1. a-In–Ga–Zn–O with cation ratio In:Ga:Zn = 5:1:6, O atom (bonded to 4 Zn at 1.89 to 2.03 Å) (the higher in coupling of 2 such), no defects, quench #2: r²SCAN (remark: such values missed their lab check; a learned potential made the glass) ¹⁷O quadrupolar coupling constant C_Q 2.14 MHz, electric field gradient asymmetry parameter 0.87
2. amorphous Al2O3 surface with an OH density of 7.2 nm⁻², reaction O-H* + PH3 → O-PH2* + H2, 1.11 nm² supercell: r²SCAN+rVV10 (remark: this method missed its lab check on barriers; one patch of a glass that a learned potential made; other bonds change too; the slab has a lower form) apparent barrier (transition state vs. separated reactants) 1.89 eV
3. a-In–Ga–Zn–O with cation ratio In:Ga:Zn = 2:3:1, O atom (bonded to 1 In and 3 Ga; 2.59 Å from the defect) at an O vacancy holding one H (charge +1; as H on metal; the missing O was bonded to 1 In and 2 Ga; nearest metals Ga at 1.8 Å, In at 2.2 Å, Ga at 2.9 Å, Ga at 3.4 Å and Ga at 3.6 Å): r²SCAN (remark: not checked against measurements; a learned potential made the glass; includes a lasting rearrangement of the glass; without the cell's charged background, about 0.2 eV higher per unit of positive charge; with the core hole its sign may differ) initial-state O 1s core-level binding energy shift relative to the O average in the defect-free film 0.30 eV, change in the atom's initial-state O 1s binding energy on introducing the defect -0.17 eV
4. pristine Co(0001), reaction HfCl4 → HfCl3* + Cl* at a full inhibitor layer of acetylacetone (enol) (bound by Hacac → C5H7O2* + ½ H2; 2.7 per nm²), A = 1.47 nm², P = 10 Pa: transition-state theory on rev-vdW-DF2//r²SCAN+rVV10 (remark: not checked against measurements; from a constrained structure, not a true saddle; the inhibitors move aside, over an unknown barrier; the top may be a constrained point on the way into the layer; with estimated vibrations) log10 of the first-order rate constant for reaction of the adsorbed species, in s⁻¹, at 250 °C 11.8
5. hydrolytic Si–N bond scission by H3O⁺ in aqueous acid for silicon oxynitride modeled as the Si(NHSiH3)(OSiH3)(OH)-NHSiH3 cluster, explicit solvation by 3 further H2O, 1 mol dm⁻³ etchant, by an associative mechanism: PBE0-D3(BJ)/SMD//B3LYP-D4 (remark: this method missed its lab check; ωB97M-V's Si-N barriers are far below those from measured etch rates) ΔG‡ at 25 °C (maximum rise in G from the reactants or any prior minimum) 53.4 kJ/mol, log₁₀(k_TST/s⁻¹) per bond (25 °C, [etchant] = 1 M) 3.4
6. gaseous AsBr3⁺, doublet, cation of: arsenic tribromide: ωB97X-D3(BJ) center–ligand internuclear distance R(As–Br) 2.231 Å, Br–As–Br valence angle 110 °
7. GaAs, substitutional Pb on the Ga site (Pb_{Ga}), [defect] = 1×10²⁰ cm⁻³, q = +1, ignoring scattering from mobile carriers: PBEsol (partly with r²SCAN force constants) + T-matrix and Boltzmann transport (remark: the same calculation in r2SCAN missed its lab check on dopants that give free carriers; from a small supercell, whose images affect the defect strongly) mode-averaged phonon scattering rate at 0.5 THz due solely to defect-induced mass disorder 0.060 ns⁻¹, mode-averaged phonon scattering rate at 1 THz due solely to defect-induced mass disorder 2.0 ns⁻¹, mode-averaged phonon scattering rate at 1.5 THz due solely to defect-induced mass disorder 69 ns⁻¹, mode-averaged phonon scattering rate at 2 THz due solely to defect-induced mass disorder 39 ns⁻¹, mode-averaged phonon scattering rate at 3 THz due solely to defect-induced mass disorder 24 ns⁻¹, mode-averaged phonon scattering rate at 4 THz due solely to defect-induced mass disorder 16 ns⁻¹
8. aqueous reaction Ga(OH)2(H2O)-OSi(OH)3 + F⁻ (Ga–O cleavage, Ga silicate cluster model), 3 additional explicit H₂O, etchant at 1 mol L⁻¹, path starting with binding of the new group at the metal center: ωB97M-V/C-PCM//B3LYP-D4 (remark: this method missed its lab check; the metal has fewer neighbors than in many solids, so may react far more easily than its film; the metal may hold too few waters; ωB97M-V's barriers on metals are below measured ones; forms with a further bridge, which can be much lower, were left out) ΔG‡ at 25 °C (maximum rise in G from the reactants or any prior minimum) 53.6 kJ/mol, log₁₀(k_TST/s⁻¹) per bond (25 °C, [etchant] = 1 M) 3.4
9. a-In–Ga–Zn–O with cation ratio In:Ga:Zn = 1:1:2, O atom (bonded to 2 In and 2 Zn; 3.18 Å from the defect) at interstitial H (charge -1; as H on metal; nearest metals Zn at 1.7 Å, Zn at 1.8 Å, Ga at 2.2 Å, Zn at 2.9 Å and Zn at 3.1 Å): r²SCAN (remark: such values missed their lab check; a learned potential made the glass; usually not the lowest form at this charge; includes a lasting rearrangement of the glass) ¹⁷O quadrupolar coupling constant C_Q 1.79 MHz, electric field gradient asymmetry parameter 0.48
10. polar orthorhombic (Pca21) HfO2 with Ce on 6.25% of the cation sites, (001) film at +3% biaxial strain, one quasi-random Hf30Ce2O64 cell: r²SCAN+rVV10 cell volume normalized per cation site 35.08 Å3, average polar anion displacement relative to the fluorite structure 0.240 Å, average biaxial film stress σf (compressive negative) 11.5 GPa
11. the gas-phase ion-pair formation e⁻ + InMe2(CH2tBu) → InMe2⁻ + CH2tBu⁺ (rearranged) + e⁻: ωB97M-V//ωB97X-D3(BJ) (remark: not checked against measurements) Eth (thermochemical, 0 K) 7.79 eV
12. the aqueous cleavage of the Ge-O bond of Ge(OH)3-OGeH3 (a cluster model of GeO2) by HF, 3 further explicit waters, etchant at 1 mol/L, associative path: ωB97M-V/SMD//B3LYP-D4 (remark: this method missed its lab check) electronic energy of the post-reactive complex measured from the reactants at infinite separation -45.3 kJ/mol
13. diamond (C), N interstitial (N_{i}), charge 0, spin 1/2, about C2v symmetry, nucleus: C with 1 N at 1.27 Å and 2 C at 1.42 Å, with the most spin: r²SCAN on HSE06 geometries (remark: in a test radical the isotropic part was over 25% off the all-electron value) isotropic ¹³C hyperfine coupling constant 141 MHz, dipolar ¹³C hyperfine coupling constant T (A∥ = a_iso + 2T) 86.0 MHz
14. ZrHfO4 [Pc, monoclinic], substitutional Fe on the Hf site (Fe_{Hf}), ordered alloy, lowest-energy configuration for each charge state: DD-r²SCAN (remark: the supercell may bias an open shell's anisotropy; not checked against measurements) biaxial strain coefficient of the formation energy ((001) plane, tensile strain positive) in charge state -1, Fermi energy at the valence-band maximum 28 meV/%, first derivative of the defect formation energy with respect to tensile strain, [100] uniaxial stress, q = -1, Fermi level pinned at the top of the valence band 18 meV/%
15. β′-ZnCu, cell and coordinates from the r²SCAN meta-GGA: PBEsol + Boltzmann transport with a constant mean free path (remark: the same calculation in r2SCAN missed its lab check) 295 K ordinary Hall coeff. (low field, − for electrons, + for holes) 0.432 ×10⁻¹⁰ m³/C
16. stepwise complex formation reaction [CoCl(H2O)5]²⁺ + Cl⁻ ⇌ [CoCl2(H2O)4]⁺ + H2O in aqueous medium: ωB97M-V/C-PCM//B3LYP-D4 with no outer waters (remark: the same calculation in ωB97M-V/SMD missed its lab check; a closed shell was kept, though an open one is lower) decadic logarithm of the complexation constant at 25 °C 11.2
17. the reaction Ir(CH3NC(CH2)NCH3)* → Ir* + CH3NC(CH2)NCH3* on Si-terminated IrSi(011) (axes b < a < c): RPBE//rev-vdW-DF2 (remark: this method puts whole depositions too far uphill) energy of reaction with all species adsorbed separately 0.78 eV
18. pristine W(110), reaction Ta(NMe2)5 → Ta(NMe2)4* + NMe2* (Ta(NMe2)5 = pentakis(dimethylamido)tantalum) at a full inhibitor layer of (dimethylamino)trimethylsilane (bound by SiMe3(NMe2) → SiC5H14N* + ½ H2; 2.0 per nm²), less one molecule per cell,, A = 1.48 nm², P = 10 Pa: transition-state theory on rev-vdW-DF2//r²SCAN+rVV10 (remark: not checked against measurements; a product has no bond to the surface, and might desorb; the top may be a constrained point on the way into the layer; with estimated vibrations) log10 of the back-reaction rate constant in s⁻¹ at 250 °C 4.4
19. substitutional Al at a site 1.9 Å below the Pd(100) surface: r²SCAN+rVV10 on rescaled rev-vdW-DF2 geometries (remark: the same calculation in rev-vdW-DF2 missed its lab check on pure metals) formation energy of substitutional Al on the Pd site (referenced to the elemental solids) -3.02 eV, energy of segregation from the corresponding site 3.9 Å deep to this site (negative if favorable) -0.11 eV
20. Te-substituted anatase TiO2 (1 Te on Ti sites per 8 formula units), stress-free, space group Cm: DD-PBE0 on r²SCAN+rVV10 geometries (remark: not checked against measurements) computed VBM–CBM gap 1.98 eV
21. gaseous AlMe(NMe2)⁻, singlet, anion of: (dimethylamido)(methyl)aluminium: ωB97X-D3(BJ) energy of zero-point vibrations 3.150 eV
22. porous low-k organosilicate glass (SiCOH) with two methyl groups per three Si atoms (simulated as Si27C18O45H54), reaction Si-CH3 + H2O → Si-OH + CH4 of one molecule with one Si-CH3 bond, transition state of attack on Si (linked to 3 O, 1 C) with C leaving (linked to 3 H, 1 Si, at 110°/111°/111° to the bond), for one representative linkage of 1.84 Å: r²SCAN+rVV10 (remark: the glass is a bond-switching model) imaginary frequency (rest of the glass fixed) 1043 1/cm, r(Si_attacked–C_leaving) 2.17 Å, Si–O_mol distance at the attacked Si 1.87 Å, distance between the O of the molecule and the transferred H 1.27 Å, C(leaving)–H(transferred) distance 1.32 Å
23. the gas-phase reaction SeMe(OH) → SeMe + OH: CCSD(T)//PBE0-D3(BJ) (remark: not checked against measurements) enthalpy of bond dissociation at 298 K 263.0 kJ/mol
24. isolated neutral K–Zr diatomic system, lowest-energy state found, with respect to the isolated atoms: scalar-relativistic ωB97M-V (remark: not checked against measurements) V(r = 2 Å) 3.119 eV, V(r = 2.2 Å) 1.446 eV, V(r = 2.4 Å) 0.609 eV, V(r = 2.6 Å) 0.114 eV, V(r = 2.8 Å) -0.207 eV
25. Au adatom on a free-standing InSe monolayer containing a single top-layer Se vacancy, where the adatom comes to rest after approaching the upper face: r²SCAN+rVV10 Bader partial charge of gold -0.57 e, atomic moment of gold by Hirshfeld analysis 0.22 μ_B, net magnetic moment (spin) 1 μ_B, shortest Au-In distance 2.63 Å
26. first intermediate in the aqueous cleavage of the Si-O bond of Si(OH)2F-OSiH3 (a cluster model of SiO2) by H3PO4 with H3O⁺, 3 further explicit waters, etchant at 1 mol/L, its parts already together, associative path; at this point: adduct: ωB97M-V/SMD//B3LYP-D4 Si(central)–O(leaving) Wiberg index 0.69, partial charge on the central Si from IAO population analysis 1.93 e, IAO-derived partial atomic charge on the O being displaced -1.02 e
27. bare Pt(111), reaction Mo(PhEt)2 → C16H19Mo* + H* (by C-H scission; Mo(PhEt)2 = bis(ethylbenzene)molybdenum), 1.07 nm² cell: RPBE//r²SCAN+rVV10 (remark: r2SCAN+rVV10 missed its lab check on barriers; a structure isn't fully relaxed; crowded by its periodic images; its electronic state is in doubt) apparent barrier (transition state vs. separated reactants) 1.83 eV
28. gaseous TiF2(NMe2), name: (dimethylamido)difluorotitanium: CCSD(T)//ωB97X-D3(BJ) (remark: not checked against measurements; a ground state's spin is unsure) adiabatic electron affinity Eea 0.41 eV, vertical detachment energy of the anion 1.15 eV
29. amorphous In-Ga oxide (In:Ga = 1:1), Ga atom (bonded to 5 O; 3.61 Å from the defect) at interstitial H (charge -1; as H on metal; nearest metals Ga at 1.7 Å, In at 2.0 Å, Ga at 3.3 Å, In at 3.3 Å and In at 3.4 Å): r²SCAN (remark: not checked against measurements; a learned potential made the glass; usually not the lowest form at this charge; without the cell's charged background, about 0.2 eV higher per unit of positive charge; with the core hole its sign may differ) initial-state Ga 1s core-level binding energy shift relative to the Ga average in the defect-free film -0.02 eV, change in the atom's initial-state Ga 1s binding energy on introducing the defect -0.15 eV
30. free-standing (110)-cut membrane of rutile-structured TiO2 (P42/mnm) comprising 8 cationic layers, bare surfaces: LDA on r²SCAN+rVV10 geometries (remark: not checked against measurements) surface energy per unit area (mean of both faces) 0.83 J/m^2, absolute value of the vacuum-level discontinuity across the film 0.00 eV
31. gas-to-solid reaction forming one TaSi2(s) from TaF5(g) and 13/2 SiH2I2(g), with 5/4 SiF4(g), 13/4 SiI4(g) and 13/2 H2(g) as by-products: optB88-vdW//rev-vdW-DF2 (remark: this method missed its lab check, putting depositions too far uphill) reaction energy from total electronic energies -2.37 eV, ΔG at 200 °C with each gas at 1 bar -3.50 eV, ΔG at 300 °C with each gas at 1 bar -3.70 eV, ΔG at 400 °C with each gas at 1 bar -3.91 eV
32. the asymmetric 49.1° tilt grain boundary about [111], (0 1 -1)/(-4 5 -1) in fcc Rh: RPBE (remark: not checked against measurements) grain boundary energy (γgb) 1.38 J/m^2